First-principles data

In-N bond breaking by F⁻(aq) in InN modeled as an In(NH2)2(NH3)-NHIn(NH2)2(NH3) cluster (3 further explicit waters, etchant at 1 mol/L, a path on which the metal first binds the new group) was studied in ωB97M-V/SMD//B3LYP-D4 (remark: this method missed its lab check; includes the metal's uptake of water; the metal may hold too few waters; forms with a further bridge, which can be much lower, were left out), where its reactant complex (RC) electronic energy relative to infinitely separated reactants equals -200.8 kJ/mol, its electronic energy ΔE of the first TS (formation of the indium-fluorine bond) with the isolated reactants as zero equals -155.2 kJ/mol, its electronic energy of the intermediate (bond intact, new non-water ligand on the metal) relative to separated reactants equals -170.5 kJ/mol, its electronic energy of the indium–nitrogen bond cleavage transition state (TS2) referenced to the infinitely separated reactants equals -146.4 kJ/mol and its electronic energy of the exit-channel complex relative to the separated-reactant asymptote equals -160.1 kJ/mol.